Computed values

* amorphous In-Zn oxide (In:Zn = 1:2), O atom (bonded to 2 In and 2 Zn; 3.84 Å from the defect) at interstitial H (charge -1; as a hydroxyl; nearest metals Zn at 2.3 Å, Zn at 2.5 Å, In at 2.6 Å, In at 2.6 Å and In at 2.8 Å): r2SCAN meta-GGA (remark: not checked against measurements; a learned potential made the glass; it may ionize in a larger cell; metals trap two of the electrons, and in HSE06 such forms are almost never as stable as charge +1; includes a lasting rearrangement of the glass; without the cell's charged background, about 0.2 eV higher per unit of positive charge; with the core hole its sign may differ) initial-state O 1s core-level binding energy shift relative to the O average in the defect-free film -0.17 eV, initial-state ΔBE(O 1s) vs. the same atom without the defect 0.12 eV